Computed values

[PBEsol] LaYScAlO₆ (R3, rhombohedral), (0001) in-plane biaxial strain of +1.6%: minimum optical phonon frequency ω_min at the Γ point (imaginary modes negative) = 116.3 cm^-1, average ε_∞ = 4.721, directionally averaged long-wavelength refractive index = 2.173, Δn (n_e − n_o) = -0.111
[SOGGA] RhCo₇ (Fm3̄m, cubic): calculated energy band gap = 0.00 eV
[r2SCAN+rVV10] Mn3Cr5Fe3Si5 (R3m), +3% biaxial strain in the (0001) plane, other dimensions held (remark: doubtful: the cells may be in different spin or electronic states, so their differences needn't come from the stated change): DOS near E_F (about ±0.4 eV) = 0.590 states/eV per atom
[PBEsol] Mn5Co6Ge (Immm), +2% uniaxial strain along [001]: DOS near E_F (about ±0.4 eV) = 0.670 states/eV per atom, spin polarization around the Fermi energy = 77.24 %, maximum local spin moment = 2.805 μB, E_strain = 4.301 meV per atom, uniaxial stress (tension positive) = 6.091 GPa
[SevenNet-l3i5 (machine-learned potential)] BaNpO3 (Pm-3m): longitudinal wave velocity of the polycrystalline aggregate = 4.781 km/s, S-wave velocity of the polycrystalline material = 2.469 km/s, elastic Debye temperature θ_D = 317.8 K
[PBEsol] Ca₄CdPb₂ (R3̄m, rhombohedral): V/N = 31.2 Å³/atom
[r²SCAN] Mn₂Fe₃Pt₂Co (Pmm2, orthorhombic) (remark: doubtful: it relaxed to a cell whose proportions differ from the given one's by over 8%): minimum optical phonon frequency ω_min at the Γ point (imaginary modes negative) = 80.62 cm^-1
[MS-B86bl] BaTa₂Se₂S₄ (Cm, monoclinic): calculated E_g (direct) = 1.254 eV
[PBEsol] CsLaOTe (R3m): elastic Debye temperature θ_D = 178.7 K
[TM] VMo₅Ge₂ (P4̄m2, tetragonal): V/N = 14.7 Å³/atom
[PBEsol] CdVF6 (Fm-3m), no spin: calculated energy band gap = 0.00 eV
[LDA] CuInSn (Fmm2, orthorhombic) (remark: doubtful: it includes the strain energy of another functional's geometry): energy per atom referenced to the P42/mmc atomic arrangement = 2.289 meV per atom
[r2SCAN+rVV10] Hf₄O₄TeS₃ (Amm2, orthorhombic) (remark: doubtful: it includes the strain energy of another functional's geometry): relative energy vs. the I4mm ordering with 57% heteroatomic pairs = 3.320 meV per atom
[r²SCAN] Ti₂CoPt₂CuAl₂ (P4̄m2, tetragonal) (remark: not the ground state): V/N = 14.1 Å³/atom
[LDA] PtNO₂F₆ (Cmmm, orthorhombic), 4 GPa: magnetic moment = 0.00 μB/atom
[HSE06] ordered Sc₀.₂In₀.₆Al₀.₂N (Imm2, orthorhombic): V/N = 14.1 Å³/atom